First-principles data

r²SCAN run on Ti4NbS8 [R-3m, rhombohedral] finished: net moment = 0.03 μB/atom
r2SCAN+U+rVV10 run on RbMoBr6 [C2/c, monoclinic] finished: net moment = 0.12 μB/atom
r²SCAN run on Ti3Al5 [P4/mmm, tetragonal] finished: net moment = 0.00 μB/atom
r²SCAN run on YScIn2 [Fm-3m, cubic] finished: net moment = 0.00 μB/atom